Simulation summary

SiO2 (I4_1/amd, tetragonal), pressurized to 8 GPa by PBE+D3(BJ) → enthalpy relative to the Ibam phase -404.8 meV per atom